[transition-state theory on optB88-vdW//r²SCAN+rVV10] clean W(110), MoO2Br2 adsorbed on a full inhibitor layer of (dimethylamino)trimethylsilane (bound by SiMe3(NMe2) → SiC5H14N* + ½ H2; 2.0 per nm²), less one molecule per cell,, 1.48 nm² cell (remark: not checked against measurements; with estimated vibrations): Arrhenius E_a for molecular desorption at 400 °C = 4.65 eV, log10 of the first-order rate constant for molecular desorption in s⁻¹ at 250 °C = -25.7, log10 of the first-order rate constant for molecular desorption in s⁻¹ at 400 °C = -15.7, log10 of the first-order rate constant for molecular desorption in s⁻¹ at 550 °C = -9.4
[transition-state theory on ωB97M-V//r²SCAN+rVV10] amorphous HfO2 surface with an OH density of 6.7 nm⁻², dimethylbis(methylcyclopentadienyl)hafnium adsorbed on a full inhibitor layer of acetylacetone (enol) (bound by Hacac + OH* → C5H7O2* + H2O; 3.3 per nm²), 1.19 nm² cell (remark: not checked against measurements; one patch of a glass that a learned potential made; with estimated vibrations): Arrhenius E_a for molecular desorption at 250 °C = 0.71 eV, log10 of the first-order rate constant for molecular desorption in s⁻¹ at 150 °C = 9.8, log10 of the first-order rate constant for molecular desorption in s⁻¹ at 250 °C = 11.5, log10 of the first-order rate constant for molecular desorption in s⁻¹ at 350 °C = 12.6